First-principles data

[ωB97X-D3(BJ)] gaseous WSF⁺, triplet, cation of: fluorosulfidotungsten: vibrational zero-point energy = 0.098 eV
[binary-encounter-Bethe (BEB) theory on Hartree-Fock orbitals with an ωB97M-V threshold] gaseous CHF3, name: trifluoromethane (remark: not checked against measurements; its ionization threshold is unsure): Maxwellian EII rate coefficient at kT_e = 2 eV = 5.8e-18 m³/s, Maxwellian EII rate coefficient at kT_e = 3 eV = 1.1e-16 m³/s, Maxwellian EII rate coefficient at kT_e = 5 eV = 1.6e-15 m³/s, Maxwellian EII rate coefficient at kT_e = 10 eV = 1.5e-14 m³/s
[rev-vdW-DF2//r2SCAN+rVV10] (101) surface of α-cristobalite SiO2 with 4.9 single Si-OH groups per nm², reaction O-H* + HfCl4 → O-HfCl3* + HCl, in-plane cell area 1.63 nm² (remark: not checked against measurements): E(adsorbed products) − E(separated reactants) = -0.66 eV, E(separated products) − E(separated reactants) = -0.35 eV, reaction energy including product desorption, relative to the separated reactants, with the surface annealed = -0.48 eV, ΔE_des (gaseous product) = 0.31 eV
[DD-PBE0 on HSE06 geometries] diamond-cubic Ge (#227), divacancy (V2) (V_{Ge}–V_{Ge}), at the measured lattice, charge -1, spin 1/2, about Cs symmetry, nucleus: Ge with 3 Ge at 2.48 to 2.50 Å, 3.42 Å from the atom with the most spin (remark: this charge is never the stable one; may be spin-contaminated; the isotropic part lacks core polarization): isotropic hyperfine coupling A_iso of the ⁷³Ge nucleus = -13.1 MHz, uniaxial part (A∥ − A_iso)/2 of the Ge-73 hyperfine tensor = -0.56 MHz
[optB88-vdW//rev-vdW-DF2] (110) Mo3Si surface (#223), outer planes as cut: Mo2/Si2/Mo2/Mo2 at depths of 0.0/0.9/1.7/2.6 Å (remark: not checked against measurements): work function Φ = 4.2 eV
[harmonic transition-state theory on optB88-vdW//rev-vdW-DF2] RhHCl2(a) → RhCl2(a) + H(a) on the Rh(111) facet (remark: the same calculation in rev-vdW-DF2 missed its lab check on barriers): log₁₀ of the forward rate constant k_f (s⁻¹) at 200 °C = 13.0, log₁₀ of the forward rate constant k_f (s⁻¹) at 300 °C = 13.0, log₁₀ of the forward rate constant k_f (s⁻¹) at 400 °C = 13.0, log₁₀(k_−1/s⁻¹), reverse step, per site with θ = 1 for each reacting adsorbate, T = 300 °C = 12.4
[RPBE ΔSCF on r2SCAN+rVV10 geometries] bare, unpassivated (001) surface of the C54 polymorph of TiSi2, Cl atom (bonded to Ti of the surface; one of 2 alike) of reacted SiH2Cl2 (split into SiH2 (on Si and Ti) and 2 × Cl (on Ti)), adsorption density 0.64 nm⁻² (remark: not checked against measurements; the thin slab distorts; the surface is metastable, as it has a lower form; other products may be lower): ΔBE(Cl 2p3/2) vs. Cl bonded to Si in SiH2Cl2(g) (adsorbate-free surface work function Φ added) = -4.70 eV
[ωB97X-D3(BJ)] gaseous Si(vinyl)2⁻, doublet, anion of: divinylsilicon: Hirshfeld charge of the silicon atom = -0.22 e, Hirshfeld charge on each vinyl ligand = -0.39 e, spin population (Hirshfeld) of the silicon atom = 0.55, Hirshfeld spin population on each vinyl ligand = 0.22
[LAK on r2SCAN geometries] Si (Fd-3m) with As on 0.781% of the Si sites (3.9×10²⁰ cm⁻³), periodic array of neutral dopants, at the undoped r2SCAN lattice, no spin-orbit coupling (remark: not checked against measurements): E_F − E_CBM of the pure host at equal electron concentration with a homogeneous compensating background charge = 0.158 eV
[hybrid DFT (HSE06)] CdI2-type HfS2, W dopant on a Hf site (remark: spin-orbit coupling matters here, and is left out; less sure for a partly filled d or f shell): (+2/+1) level relative to the valence band maximum = 0.37 eV, (+2/+1) level's depth below the conduction band minimum = 1.47 eV, (+1/0) level relative to the valence band maximum = 0.71 eV, (+1/0) level's depth below the conduction band minimum = 1.13 eV, (0/-1) level relative to the valence band maximum = 1.11 eV, (0/-1) level's depth below the conduction band minimum = 0.72 eV
[DD-PBE0 on HSE06 geometries] InGaZnO4 (P2/m), Li on Zn's site next to N on O's site, Ga and Zn ordered in rows, charge +1, spin 1/2, on the O site with 2 Ga and 2 Zn at a mean 2.03 Å, about C1 symmetry, nucleus: N with 1 O at 1.35 Å and 2 Ga at 1.90 to 2.10 Å, part of the defect and with the most spin (remark: this charge is never the stable one): ¹⁴N isotropic hyperfine coupling constant = 20.4 MHz, ¹⁴N anisotropic hyperfine constant b (A∥ = a + 2b) = 27.4 MHz, ¹⁴N quadrupole coupling constant e²qQ/h = -4.70 MHz, Voronoi atomic spin population ρ = 0.517 electrons
[RPBE] lone nickel adatom on Ni(110): shortest distance to an Ni atom at the transition state of the lowest-barrier hop = 2.27 Å, adatom height at the transition state of the easiest hop, relative to the clean surface's outermost atom = 1.11 Å, Bader charge at the transition state for the most favourable hop = 0.02 e, absolute Hirshfeld spin moment of the adatom at the saddle point of the easiest hop = 0.90 μB
[HSE06 on r2SCAN geometries] amorphous 3:1:1 indium-gallium-zinc oxide, O atom (bonded to 4 In at 2.12 to 2.35 Å), melt-quench model no. 2, without defects (remark: such values missed their lab check; a learned potential made the glass): C_Q (e²qQ/h) of ¹⁷O = 1.44 MHz
[DFT (LDA)] wurtzite-type AlN, (0001) film with ε_xx = ε_yy = -3% in the film plane, all dipoles reversed together via the layered hexagonal structure (remark: the same calculation in r2SCAN+rVV10 missed its lab check; real films switch at far lower fields): E_c,int from the path's maximum slope, forward direction = 52.2 MV/cm, intrinsic coercive field for backward switching, from the steepest slope of the energy path = 52.4 MV/cm
[r2SCAN+rVV10] Ta_5/Si(100)-p(2×2), clean, asymmetric dimers, lowest-lying isomer found, unreacted with the support (remark: this method missed its lab check; may include a change of the surface itself; an atom lies within the surface; a larger cell may hold a lower, longer shape; rests on an intact structure that is metastable against reacting with the surface): binding energy per atom relative to isolated adatoms (positive = bound) = 0.30 eV, E_(N−1) + E_1 − E_N (adsorbed clusters and isolated adatom) = -0.16 eV
[CCSD(T)//PBE0-D3(BJ)] gas-phase reaction HfCp2Cl2 + HF → HfCpFCl2 + CpH (remark: not checked against measurements): ΔH_rxn at 298 K = -32.9 kJ/mol
[DFT-PBEsol] cobalt impurity at the (10-11)[1-210] symmetric tilt boundary in hexagonal close-packed ruthenium, 1 solute atom per 0.66 nm² (remark: the same calculation in r2SCAN missed its lab check): energy change on moving the solute from a substitutional site in bulk Ru to the most stable segregation site = -0.44 eV
[r2SCAN+rVV10] wurtzite AlN with Mg on 12.5% of the cation sites and Hf on 12.5% of the cation sites, stress-free, one quasi-random Al36Mg6Hf6N48 cell: static dielectric constant in the c-plane, strain-clamped = 8.60, static dielectric constant along c at fixed strain = 11.97
[r2SCAN+rVV10] clean (110) facet of Mo, reaction Mo(NtBu)2(NMe2)2 → Mo(NtBu)2(NMe2)* + NMe2* (Mo(NtBu)2(NMe2)2 = bis(tert-butylimido)bis(dimethylamido)molybdenum) at a full inhibitor layer of 3-hexyne (bound by hexyne → C6H9* + ½ H2; 3.3 per nm²), less one molecule per cell,, in-plane cell area 1.54 nm² (remark: not checked against measurements; a product has no bond to the surface, and might desorb): E(adsorbed products) − E(separated reactants) = -0.24 eV
[harmonic transition-state theory on r2SCAN+rVV10//rev-vdW-DF2] CH3NH(a) → CH3N(a) + H(a) on the Cu(111) facet (remark: the same calculation in rev-vdW-DF2 missed its lab check on barriers): log₁₀ of the forward rate constant k_f (s⁻¹) at 200 °C = 1.6, log₁₀ of the forward rate constant k_f (s⁻¹) at 300 °C = 3.6, log₁₀ of the forward rate constant k_f (s⁻¹) at 400 °C = 5.1, log₁₀(k_−1/s⁻¹), reverse step, per site with θ = 1 for each reacting adsorbate, T = 300 °C = 4.6
[HSE06 ΔSCF] amorphous SiO2 on amorphous InGaZnO4 (model 2), O atom (bonded to 1 H at 1.00 Å, 1 Zn at 1.87 Å and 1 In at 2.03 Å; bonded to the added H; 5.1 Å into the amorphous InGaZnO4 from the interface) at W on Ga's site with added H (charge +4; 5.9 Å into the amorphous InGaZnO4 from the interface) in a stack (remark: atoms' shifts narrowly missed their lab check; one small model of the interface; includes a wider rearrangement of the stack): ΔBE(O 1s) vs. the interior mean of defect-free amorphous InGaZnO4 = 1.81 eV
[scalar-relativistic ωB97M-V] fluorine–vanadium neutral-atom pair in isolation, lowest electronic state found, relative to the separated-atom limit (remark: not checked against measurements): interaction potential at an internuclear distance of 0.9 Å = 46.09 eV, interaction potential at an internuclear distance of 1 Å = 26.72 eV, interaction potential at an internuclear distance of 1.1 Å = 14.12 eV, interaction potential at an internuclear distance of 1.2 Å = 5.947 eV, interaction potential at an internuclear distance of 1.3 Å = 0.849 eV, interaction potential at an internuclear distance of 1.4 Å = -2.160 eV
[ωB97M-V//ωB97X-D3(BJ)] the gas-phase ion-pair formation e⁻ + SiEt4 → SiEt3⁺ + C2H5⁻ + e⁻ (remark: not checked against measurements): thermochemical onset at 0 K = 9.93 eV
[ωB97M-V//r2SCAN+rVV10] OH-terminated amorphous Al2O3 (7.2 OH nm⁻²), reaction WOCl4 → WOCl3* + Cl* (with one of the surface's O pulled off it and onto the W in the product's settled form), in-plane cell area 1.11 nm² (remark: not checked against measurements; one patch of a glass that a learned potential made; other bonds change too; the slab has a lower form): reaction energy before product desorption, relative to the separated reactants, with the surface annealed = -2.40 eV
[r2SCAN+rVV10//rev-vdW-DF2] the reaction Co(C2H4)Cl* → CoCl* + C2H4* on Al/Co-terminated CoAl(110) (remark: this method puts whole depositions too far uphill; the energy of spin polarization is rev-vdW-DF2's; the program warned about an electronic state; the slab's lower magnetic state isn't used): ΔE_rxn (species adsorbed separately) = -0.14 eV
[r2SCAN-D4//ωB97X-D3(BJ)] gaseous GaMe2(AsH3)⁻, singlet, anion of: (arsine)dimethylgallium: relative electronic energy of the triplet (singlet = 0) = 0.50 eV
[scalar-relativistic CCSD(T)] palladium–tantalum neutral-atom pair in isolation, lowest electronic state found, relative to the separated-atom limit (remark: not checked against measurements; lacks spin-orbit coupling, which matters here): interaction potential at an internuclear distance of 1.1 Å = 139.9 eV, interaction potential at an internuclear distance of 1.2 Å = 85.70 eV, interaction potential at an internuclear distance of 1.3 Å = 51.90 eV, interaction potential at an internuclear distance of 1.4 Å = 30.75 eV, interaction potential at an internuclear distance of 1.5 Å = 17.39 eV, interaction potential at an internuclear distance of 1.6 Å = 9.176 eV
[rev-vdW-DF2] bare anatase TiO2(101), ordered monolayer of the thiol C18H38S (R-SH → RS* + H*, R = octadecyl, H* on a surface anion), 3.45 molecules per nm², 2 per cell (remark: not checked against measurements; protons moved, so the layer isn't quite the equation's product): grafting energy per molecule from the vapour onto the ungrafted surface (favourable when negative) = -2.24 eV, reaction energy per unit area relative to the uncoated surface and gas-phase molecules (negative = favorable) = -7.7 eV/nm²
[CCSD(T)//PBE0-D3(BJ)] gas-phase reaction Hf(OMe)3(OiPr) → Hf(OMe)3 + OiPr (remark: not checked against measurements): bond dissociation enthalpy at 298 K = 505.9 kJ/mol
[DFT-PBEsol] Ca-Si co-doped wurtzite AlN with 8.33% Ca and 8.33% Si on the cation sites, no applied stress, one SQS realization with cell contents Al40Ca4Si4N48: static dielectric constant in the c-plane, strain-clamped = 8.93, static dielectric constant along c at fixed strain = 10.65
[DFT (r2SCAN)] amorphous 1:3:6 indium-gallium-zinc oxide, Zn atom (neighbours O at 1.91, 1.96 and 2.01 Å; H at 1.71 Å; nearest metal Zn at 2.89 Å; 1.71 Å from the defect) at interstitial H (charge -1; as H on metal; nearest metals Zn at 1.7 Å, In at 1.8 Å, In at 2.7 Å, Zn at 3.3 Å and In at 3.4 Å) (remark: not checked against measurements; a learned potential made the glass; usually not the lowest form at this charge; without the cell's charged background, about 0.2 eV higher per unit of positive charge; with the core hole its sign may differ): initial-state Zn 1s core-level binding energy shift relative to the Zn average in the defect-free film = 0.23 eV, ΔE_B(Zn 1s, initial state) with respect to the same site in the defect-free cell = 0.00 eV
[DFT (r2SCAN)] amorphous 1:1:2 indium-gallium-zinc oxide, Zn atom (bonded to 3 O and 1 H; to 4 O without the defect; 1.82 Å from the defect) at an O vacancy holding one H (charge -1; as H on metal; the missing O was bonded to 1 In, 1 Ga and 2 Zn; nearest metals Zn at 2.0 Å, Ga at 2.0 Å, In at 2.1 Å, Zn at 2.3 Å and Zn at 3.4 Å) (remark: such values missed their lab check; a learned potential made the glass; it may ionize in a larger cell; metals trap two of the electrons, and in HSE06 such forms are almost never as stable as charge +1): zinc-67 quadrupolar coupling C_Q = 25.9 MHz, asymmetry parameter of the nuclear quadrupole interaction = 0.70